Simulation summary

monoclinic Na2AgPtO4 (space group P2/m) by r²SCAN shifted to the HSE06 gap -> static refractive index n(0) 2.52, high-frequency dielectric constant 6.34, real part of the complex refractive index at 589 nm 1.88, optical anisotropy Δn in the long-wavelength limit 0.668, birefringence value (Δn) at λ = 589 nm 0.433, direct absorption onset at α = 1 μm⁻¹ 1.86 eV
orthorhombic Rb2MoO2F4 (space group Cmc2_1) by r²SCAN shifted to the HSE06 gap -> static refractive index n(0) 1.67, high-frequency dielectric constant 2.79, real part of the complex refractive index at 589 nm 1.69, optical anisotropy Δn in the long-wavelength limit 0.197, birefringence value (Δn) at λ = 589 nm 0.217, Abbe no. 38
CuPO4 (space group C2/c) by r²SCAN shifted to the HSE06 gap -> static refractive index n(0) 2.18, high-frequency dielectric constant 4.75, real part of the complex refractive index at 589 nm 2.48, optical anisotropy Δn in the long-wavelength limit 0.264, birefringence value (Δn) at λ = 589 nm 0.264, direct absorption onset at α = 1 μm⁻¹ 2.49 eV
PrGdV2O8 (space group I-4m2) by r²SCAN shifted to the HSE06 gap -> static refractive index n(0) 2.02, high-frequency dielectric constant 4.09, real part of the complex refractive index at 589 nm 2.07, optical anisotropy Δn in the long-wavelength limit 0.161, birefringence value (Δn) at λ = 589 nm 0.175, Abbe no. 28
monoclinic KZrF5·H2O (space group P2_1/c) by r²SCAN shifted to the HSE06 gap -> static refractive index n(0) 1.48, high-frequency dielectric constant 2.20, real part of the complex refractive index at 589 nm 1.49, optical anisotropy Δn in the long-wavelength limit 0.029, birefringence value (Δn) at λ = 589 nm 0.030, Abbe no. 84
Mg2NF (space group R-3m) by r²SCAN shifted to the HSE06 gap -> static refractive index n(0) 1.83, high-frequency dielectric constant 3.35, real part of the complex refractive index at 589 nm 1.95, optical anisotropy Δn in the long-wavelength limit 0.082, birefringence value (Δn) at λ = 589 nm 0.006, direct absorption onset at α = 1 μm⁻¹ 2.09 eV
cubic AlTi4Te8 (space group F-43m) by r²SCAN+rVV10 shifted to the HSE06 gap -> static refractive index n(0) 4.26, high-frequency dielectric constant 18.1, real part of the complex refractive index at 589 nm 3.39, direct absorption onset at α = 1 μm⁻¹ 0.59 eV, calculated E_onset − Eg 0.03 eV, direct absorption onset at α = 10 μm⁻¹ 0.80 eV
Cs2OsBr5Cl (space group I4mm) by r²SCAN+rVV10 shifted to the HSE06 gap -> static refractive index n(0) 2.00, high-frequency dielectric constant 3.99, real part of the complex refractive index at 589 nm 2.14, optical anisotropy Δn in the long-wavelength limit 0.039, birefringence value (Δn) at λ = 589 nm 0.110, direct absorption onset at α = 1 μm⁻¹ 2.67 eV
hexagonal KCr3Se3 (space group P6_3/m) by r²SCAN shifted to the HSE06 gap -> static refractive index n(0) 2.75, high-frequency dielectric constant 7.55, real part of the complex refractive index at 589 nm 2.54, optical anisotropy Δn in the long-wavelength limit 0.427, birefringence value (Δn) at λ = 589 nm 0.466, direct absorption onset at α = 1 μm⁻¹ 1.66 eV
C10H12O2 (space group P-1) by r²SCAN+rVV10 shifted to the HSE06 gap -> static refractive index n(0) 1.63, high-frequency dielectric constant 2.65, real part of the complex refractive index at 589 nm 1.65, optical anisotropy Δn in the long-wavelength limit 0.161, birefringence value (Δn) at λ = 589 nm 0.174, Abbe no. 47
orthorhombic TiBrCl (space group Pmn2_1) by r²SCAN+U+rVV10 shifted to the HSE06 gap -> static refractive index n(0) 1.93, high-frequency dielectric constant 3.72, real part of the complex refractive index at 589 nm 2.00, optical anisotropy Δn in the long-wavelength limit 0.115, birefringence value (Δn) at λ = 589 nm 0.179, direct absorption onset at α = 1 μm⁻¹ 2.77 eV
monoclinic In2H2Te2SO11 (space group C2/c) by r²SCAN+rVV10 shifted to the HSE06 gap -> static refractive index n(0) 1.85, high-frequency dielectric constant 3.43, real part of the complex refractive index at 589 nm 1.89, optical anisotropy Δn in the long-wavelength limit 0.028, birefringence value (Δn) at λ = 589 nm 0.032, Abbe no. 36